Q: What does PBEsol give for BaSrMg12Zn8 (P-6m2)?
A: The highest zone-center phonon frequency of the computed cell is 266.8 cm⁻¹ and the formation energy referenced to the P-6m2 phases of BaMg$_6$Zn$_4$ and SrMg$_6$Zn$_4$ is -0.426 meV per atom.